First-principles data

With PBEsol, we obtain for the (110) surface of Ru2FeSn [Fm-3m] (8.7 Å film) a WF of 4.7 eV.

With PBE, we obtain for the rhombohedral SrSi₂(11-20) surface [R-3m, No. 166] (7.8 Å thick) a WF of 3.0 eV.

Calculations on a (110) slab of Mg₂Si (~11 Å thick, outermost Mg replaced by Be) with PBE yield a WF of 5.0 eV.

Calculations on the hexagonal NiCu(11-20) surface [P-6m2, No. 187] (8.6 Å thick) with PBEsol yield a WF of 4.7 eV.

With PBE, we obtain for P on the Se site (PSe) (next to 2 Mo and 1 W) in a sheet of WMoSe₄ (1 out of 24) (remark: doubtful) a WF of 5.3 eV.

Calculations on a free-standing 2D crystal of ZrSnSe₄ with PBE (remark: doubtful) yield a WF of 6.0 eV.

Calculations on a free-standing 2D crystal of rhombohedral NbSSe [R3m, No. 160] (2-layer-thick film) with LDA (remark: doubtful) yield a WF of 6.0 eV.

With r2SCAN, we obtain for the B2 TiRu(110) surface [Pm-3m, No. 221] (10.8 Å thick) a WF of 4.6 eV.